Calculated properties

Crystal & Symmetry & Method & Result \\
\hline
Ga$_{6}$Ge$_{5}$ & R$\bar{3}$c, No. 167 & r²SCAN & electrons per atom (filled shells, Ge 4p) 2.8; band centre from the Fermi level (filled shells, Ge 4p) -3.13 eV \\
Pt$_{5}$LaSi$_{2}$ & Immm, No. 71 & r²SCAN & electrons per atom (filled shells, La 5d) 2.1; band centre from the Fermi level (filled shells, La 5d) -3.31 eV; electrons per atom (filled shells, La 4f) 0.2; band centre from the Fermi level (filled shells, La 4f) -2.60 eV; electrons per atom (filled shells, Pt 5d) 9.0; band centre from the Fermi level (filled shells, Pt 5d) -4.08 eV \\
U$_{2}$Tl$_{3}$RbSe$_{6}$ & C2/m, No. 12 & r²SCAN+rVV10 & electrons per atom (filled shells, Rb 4p) 6.0; band centre from the valence band top (filled shells, Rb 4p) -10.90 eV; electrons per atom (filled shells, Tl 6s) 1.9; band centre from the valence band top (filled shells, Tl 6s) -5.00 eV; electrons per atom (filled shells, Tl 6p) 0.9; electrons per atom (filled shells, U 6d) 2.3 \\
MnBi$_{3}$O$_{6}$ & Cmc2$_{1}$, No. 36 & r²SCAN+U & electrons per atom (filled shells, Bi 6s) 1.7; band centre from the valence band top (filled shells, Bi 6s) -8.67 eV; electrons per atom (filled shells, Bi 6p) 1.4; band centre from the valence band top (filled shells, Bi 6p) -4.14 eV; electrons per atom (filled shells, Mn 3d) 5.0; band centre from the valence band top (filled shells, Mn 3d) -3.56 eV \\
ordered W$_{0.5}$Mo$_{0.5}$Te$_{0.5}$Se$_{0.5}$S & P3m1, No. 156 & r²SCAN+rVV10 & electrons per atom (filled shells, W 5d) 5.1; band centre from the Fermi level (filled shells, W 5d) -3.56 eV; electrons per atom (filled shells, Mo 4d) 5.2; band centre from the Fermi level (filled shells, Mo 4d) -3.78 eV; electrons per atom (filled shells, Te 5s) 1.8; band centre from the Fermi level (filled shells, Te 5s) -11.58 eV \\
MnLaO$_{4}$ & P2$_{1}$/c, No. 14 & r²SCAN+U & electrons per atom (filled shells, La 5d) 1.1; band centre from the valence band top (filled shells, La 5d) -3.73 eV; electrons per atom (filled shells, La 4f) 0.2; band centre from the valence band top (filled shells, La 4f) -2.74 eV; electrons per atom (filled shells, Mn 3d) 4.8; band centre from the valence band top (filled shells, Mn 3d) -4.50 eV \\
NpYLaO$_{6}$ & P$\bar{3}$1c, No. 163 & r²SCAN+U & electrons per atom (filled shells, La 5d) 1.0; band centre from the valence band top (filled shells, La 5d) -2.50 eV; electrons per atom (filled shells, La 4f) 0.2; band centre from the valence band top (filled shells, La 4f) -1.55 eV; electrons per atom (filled shells, Y 4d) 1.1; band centre from the valence band top (filled shells, Y 4d) -2.35 eV \\
MnFr$_{2}$Br$_{6}$ & Fm$\bar{3}$m, No. 225 & r²SCAN+U+rVV10 & electrons per atom (filled shells, Mn 3d) 5.1; band centre from the valence band top (filled shells, Mn 3d) -3.92 eV; electrons per atom (filled shells, Br 4p) 5.5; band centre from the valence band top (filled shells, Br 4p) -1.38 eV \\
CeFe2P2 & I4/mmm & r²SCAN & electrons per atom (filled shells, Ce 5d) 2.5; electrons per atom (filled shells, Ce 4f) 1.1; band centre from the Fermi level (filled shells, Ce 4f) -0.52 eV; electrons per atom (filled shells, Fe 3d) 7.0; band centre from the Fermi level (filled shells, Fe 3d) -2.25 eV; electrons per atom (filled shells, P 3p) 3.6 \\
PaSm$_{2}$Rb$_{2}$Te$_{6}$ & C2/m, No. 12 & r²SCAN+rVV10 & electrons per atom (filled shells, Rb 4p) 6.0; band centre from the valence band top (filled shells, Rb 4p) -11.87 eV; electrons per atom (filled shells, Sm 5d) 1.9; electrons per atom (filled shells, Pa 6d) 2.5; electrons per atom (filled shells, Pa 5f) 1.8; band centre from the valence band top (filled shells, Pa 5f) -0.71 eV \\
Rh2GeAs & Pmc21 & r²SCAN & electrons per atom (filled shells, As 4s) 1.6; band centre from the Fermi level (filled shells, As 4s) -12.11 eV; electrons per atom (filled shells, As 4p) 3.3; band centre from the Fermi level (filled shells, As 4p) -4.62 eV \\
ordered W$_{0.5}$Mo$_{0.5}$TeS & P$\bar{6}$m2, No. 187 & r²SCAN+rVV10 & electrons per atom (filled shells, Te 5p) 4.0; band centre from the Fermi level (filled shells, Te 5p) -3.40 eV; electrons per atom (filled shells, S 3p) 4.4; band centre from the Fermi level (filled shells, S 3p) -4.76 eV \\
TiFe2Al5 & I4/mmm & r²SCAN & electrons per atom (filled shells, Ti 3d) 3.2; band centre from the Fermi level (filled shells, Ti 3d) -1.92 eV; electrons per atom (filled shells, Fe 3d) 6.8; band centre from the Fermi level (filled shells, Fe 3d) -2.93 eV; electrons per atom (filled shells, Al 3p) 2.3; band centre from the Fermi level (filled shells, Al 3p) -4.16 eV \\
GaRuMnTi & F$\bar{4}$3m, No. 216 & r²SCAN & electrons per atom (filled shells, Ti 3d) 2.9; band centre from the Fermi level (filled shells, Ti 3d) -2.28 eV; electrons per atom (filled shells, Mn 3d) 5.7; band centre from the Fermi level (filled shells, Mn 3d) -3.08 eV; electrons per atom (filled shells, Ru 4d) 7.5; band centre from the Fermi level (filled shells, Ru 4d) -2.74 eV \\
Ag$_{3}$Mg$_{9}$Y & C2/m, No. 12 & r²SCAN & electrons per atom (filled shells, Y 4d) 2.7; band centre from the Fermi level (filled shells, Y 4d) -1.15 eV; electrons per atom (filled shells, Ag 4d) 9.9; band centre from the Fermi level (filled shells, Ag 4d) -5.28 eV \\
V4Al41 & F-43m & r²SCAN & electrons per atom (filled shells, V 3d) 4.3; band centre from the Fermi level (filled shells, V 3d) -1.98 eV; electrons per atom (filled shells, Al 3p) 2.1; band centre from the Fermi level (filled shells, Al 3p) -4.26 eV \\